Simulation summary

With r2SCAN shifted to the HSE06 gap, we obtain for triclinic LiLaAmSbO6 in #2 a RI at 589 nm (vibration direction 14° from b) of 1.97, an index of refraction at 589 nm along a principal axis tilted 18° from a of 1.98 and a refractive index (589 nm, 15° from c) of 2.00.
Calculations on tetragonal DyCr2Ge2 (dysprosium chromium germanide) in #139 with r2SCAN meta-GGA yield an imaginary part of the dielectric constant due to interband transitions at 0.5 eV of 14, an imaginary part of the dielectric constant due to interband transitions at 0.75 eV of 31, an imaginary part of the dielectric constant due to interband transitions at 1 eV of 26, an imaginary part of the dielectric constant due to interband transitions at 1.25 eV of 14, an imaginary part of the dielectric constant due to interband transitions at 1.5 eV of 11 and an imaginary part of the dielectric constant due to interband transitions at 2 eV of 23.